DFT results

Crystal, Case, Theory, Remark, Result
amorphous phase of In-Ga-Zn-O with 2:1:2 cation stoichiometry, "O atom (bonded to 1 In, 1 Ga and 2 Zn; 3.54 Å from the defect) at interstitial H (charge -1; as a hydroxyl; nearest metals In at 2.7 Å, Zn at 2.7 Å, Zn at 2.7 Å, Ga at 2.9 Å and Zn at 3.0 Å)", HSE06 on r2SCAN geometries, "such values missed their lab check; a learned potential made the glass; metals trap two of the electrons, and in HSE06 such forms are almost never as stable as charge +1; includes a lasting rearrangement of the glass", ¹⁷O quadrupole coupling constant (C_Q) -2.76 MHz
single Co adatom on the Ru(0001) surface alloy with 25 at.% Pt in the outermost layer, -, RPBE, the same calculation in r2SCAN+rVV10 missed its lab check on metal adatoms; the added element's arrangement is assumed, energy of adsorption from the free atom (negative for stable adsorption) -3.462 eV
first intermediate in the aqueous cleavage of the Si-Sb bond of SiH2(OH)-SbH2 (a cluster model of antimony-doped silicon) by HF2⁻ with NH4⁺, "3 further explicit waters, etchant at 1 mol/L, its parts already together, associative path; at this point: adduct", B3LYP-D4/C-PCM, -, internuclear distance of the scissile Si–Sb bond to the leaving group 2.621 Å; Si–F bond distance (new bond) 1.825 Å; entering group–reaction centre–leaving group bond angle 88 deg
amorphous phase of In-Ga-Zn-O with 3:2:1 cation stoichiometry, "O atom (bonded to 2 Ga and 1 Zn; 2.97 Å from the defect) at interstitial H (charge -1; as H on metal; nearest metals Zn at 1.8 Å, In at 1.9 Å, Ga at 2.6 Å, Ga at 3.0 Å and In at 3.0 Å)", r2SCAN, "not checked against measurements; a learned potential made the glass; usually not the lowest form at this charge; without the cell's charged background, about 0.2 eV higher per unit of positive charge; with the core hole its sign may differ", initial-state ΔBE(O 1s) vs. the O mean in the defect-free film 0.06 eV; initial-state O 1s core-level shift (CLS) from the same atom's binding energy in the pristine structure -0.07 eV
polar orthorhombic (Pca21) ZrO2 with Ce on 12.5% of the cation sites, "(111) film at +2% biaxial strain, one quasi-random Zr28Ce4O64 cell, lowest unconstrained path found for polarization reversal in 32 formula units", PBEsol, not checked against measurements; its saddle is one of uniform reversal, activation barrier for ferroelectric switching 10.5 meV per formula unit
amorphous SiO2 with 4.1 OH per nm², "C atom (in C2H5OSb; bonded to 3 H and C) of the adsorbed product of the step O-H* + O-Sb(OEt)2* → (O)2Sb(OEt)* + EtOH (earlier: Sb(OEt)3 binds at O-H and loses OEt as EtOH), coverage 0.69 per nm²", HSE06 ΔSCF on r2SCAN+rVV10 geometries, "its lab check passed, but had no case like this; one small patch, and a learned potential made the glass; the surface is metastable, as it has a lower form; the product may have lower forms; less sure, as electrons probably drifted into a level that the hole pulls down", "C 1s core ionization energy (relative to the vacuum level of the surface with no adsorbate, calibrated using one experimental peak) 290.23 eV"
elementary step Ni(cyclo[C(CHCH3)CHCHCHCH])* → Ni* + cyclo[C(CHCH3)CHCHCHCH]* over Ni2Al3(10-11) with Al termination, -, harmonic transition-state theory on RPBE//rev-vdW-DF2, the surface itself rearranges; a lower minimum than the products' lies just after the saddle, log10 of the backward rate constant in site⁻¹ s⁻¹ at 300 °C and unit coverages 5.5
amorphous phase of In-Ga-Zn-O with 5:1:3 cation stoichiometry, "In atom (bonded to 5 O; 2.83 Å from the defect) at an O vacancy (charge +2; the missing O was bonded to 1 In and 3 Zn; nearest metals Zn at 2.2 Å, In at 2.2 Å, Zn at 2.3 Å, Zn at 2.3 Å and In at 2.8 Å)", r2SCAN, "not checked against measurements; a learned potential made the glass; without the cell's charged background, about 0.2 eV higher per unit of positive charge; with the core hole its sign may differ", initial-state ΔBE(In 1s) vs. the In mean in the defect-free film -0.09 eV; initial-state In 1s core-level shift (CLS) from the same atom's binding energy in the pristine structure 0.22 eV
amorphous phase of In-Ga-Zn-O with 2:1:3 cation stoichiometry, "Zn atom (bonded to 4 O; to 5 O without the defect; 2.45 Å from the defect) at an O vacancy holding two H (charge +2; as one H on metal and a hydroxyl; the missing O was bonded to 3 In and 1 Zn; nearest metals In at 2.1 Å, In at 2.1 Å, Zn at 2.5 Å, In at 2.6 Å and Zn at 3.2 Å)", HSE06 on r2SCAN geometries, such values missed their lab check; a learned potential made the glass, zinc-67 quadrupolar coupling C_Q 19.2 MHz
the aqueous cleavage of the Si-N bond of SiF3-NHSiH3 (a cluster model of silicon nitride) by H3PO4, "2 further explicit waters, etchant at 1 mol/L, associative path", r2SCAN-D4/SMD//B3LYP-D4, "this method missed its lab check; no saddle was found, so a constrained structure stands in for it", "TS3 free energy vs. free reactants (Si-N bond rupture, 25 °C) 9.6 kJ/mol"
zircon-type hafnium silicate, Cu_Si, HSE06, this method missed its lab check on levels, full width at half maximum of the emission band at 300 K for electron capture at charge -1 0.74 eV
reaction Sc(acac)3* → Sc(acac)2* + acac* on Al/Sc-terminated Al3Sc(111) precovered with 2.5 CH3CH(CH2)CH3 per nm², "2.03 nm² cell, acac: acetylacetonate", harmonic transition-state theory on RPBE//rev-vdW-DF2, "the layer rearranges into a higher form than its reference, and a lower one may exist; no saddle, and the path may rise further; may be too fast, as any rise to the separated fragments isn't counted; the reactant is unbound in this method, so this means little", log₁₀ of the forward rate constant kf (s⁻¹) at 200 °C -5.2; log₁₀ of the forward rate constant kf (s⁻¹) at 300 °C -1.9; log₁₀ of the forward rate constant kf (s⁻¹) at 400 °C 0.4